When trigonal SbGe2BiSe5 [P3m1] is calculated with rev-vdW-DF2, the N(E) within ~0.2 eV of EF is 0.125 states/eV per atom. We ran r²SCAN on trigonal SiSn [P3m1] and found that its N(E) within ~0.2 eV of EF is 0.151 states/eV per atom. When trigonal NiPtAl3 [P3m1] is calculated with PBE, the N(E) within ~0.2 eV of EF is 0.212 states/eV per atom. We ran LDA on hexagonal CdIn2GeO6 [P-6m2] (under 2.5 GPa) and found that its N(E) within ~0.2 eV of EF is 0.089 states/eV per atom.